| crystal | symmetry | case | theory | remark | d_min(Sb–Sb) [Å] | minimum Sb–Cu nearest-neighbor distance [Å] | d_min(Cu–Cu) [Å] |
|---|---|---|---|---|---|---|---|
| Cu | Fm3̄m, no. 225 | random substitution of copper by antimony, defect-to-lattice-site ratio 12.0:100 | PBEsol | the lattice partly rebuilt itself on relaxing; a cell changed shape, which a film might not allow | 2.90 | 2.44 | 2.33 |